At the DFT-r2SCAN level, monoclinic BaSi$_2$TeO$_8$ (space group C2/m) shows a volume of 14.1 Å^3/atom.